Computed values

Crystal & Space group & Case & Theory & Result \\
\hline
TiIr2 & Cmmm & - & GGA-PBEsol & DOS within ~0.2 eV of EF 0.593 states/eV per atom; G_Hill 148.4 GPa; Young's modulus E in the Hill approximation 381.1 GPa; orientationally averaged unscreened plasma frequency 5.122 eV; direction-averaged ρλ 9.993 10⁻¹⁶ Ω m²; Poisson's ratio (Voigt–Reuss–Hill average) 0.283 \\
Ti2CSi & P63/mmc & +1% biaxial strain in the (0001) plane & HISS & DOS within ~0.2 eV of EF 0.274 states/eV per atom; total energy per atom referenced to zero strain 3.182 meV atom⁻¹; average in-plane stress (tensile positive) 3.917 GPa \\
MnGeAl & P4/nmm & at the lattice parameters of MnCoAl & r²SCAN & DOS within ~0.2 eV of EF 0.477 states/eV per atom \\
Co4Al3Si & P4/mmm & - & HSE & DOS within ~0.2 eV of EF 0.259 states/eV per atom; spin polarization P close to the Fermi level 17.31 %; largest atomic spin magnetic moment 0.877 Bohr magnetons \\